Computed values

With PBE, we obtain for tetragonal Zr2CN (No. 123) (remark: doubtful: it includes the strain energy of another functional's geometry) an energy of mixing from ZrN and ZrC in the Fm-3m structure of -47.77 meV/atom.
Calculations on cubic Zr4C3N (No. 221) with SevenNet-0 (machine-learned potential) yield an energy of mixing from ZrN and ZrC in the Fm-3m structure of -39.53 meV/atom.